Calculations on orthorhombic cadmium zinc tin oxide CdZnSn$_4$O$_{10}$ (Amm2) ((010) plane strained biaxially by +2%) with DFT-r2SCAN yield a lattice parameter a of 10.75 Å, a lattice parameter b of 3.862 Å, a c-axis length of 10.74 Å, a mass per unit volume of 6.050 g/cm3, an average nearest-neighbor distance ⟨d$_{NN}$⟩ of 2.041 Å and a minimum distance from Cd to its nearest neighbors of 2.174 Å.

With DFT-r2SCAN, we obtain for monoclinic ZrTiGe$_2$Si$_2$ (P2) a lattice parameter a of 5.048 Å, a lattice parameter b of 8.658 Å, a c-axis length of 5.110 Å, a mass per unit volume of 5.820 g/cm3, an average nearest-neighbor distance ⟨d$_{NN}$⟩ of 2.641 Å and a β (conventional cell) of 119.5 deg.

Calculations on tetragonal NiWNb$_2$Mo$_4$ intermetallic (P4/mmm) ((001) plane strained biaxially by +1%) with DFT-PBE yield a lattice parameter a of 4.530 Å, a c-axis length of 6.245 Å, a mass per unit volume of 10.52 g/cm3, an average nearest-neighbor distance ⟨d$_{NN}$⟩ of 2.748 Å, a minimum distance from W to its nearest neighbors of 2.746 Å and a longest W–neighbour distance in the first coordination sphere of 2.746 Å.

With DFT-PBE, we obtain for a two-dimensional structure of ordered SnS$_{0.25}$Se$_{1.75}$ a lattice parameter a of 3.849 Å, a lattice parameter b of 13.32 Å, an average nearest-neighbor distance ⟨d$_{NN}$⟩ of 2.707 Å and a z$_{max}$ − z$_{min}$ of the atomic positions of 3.275 Å.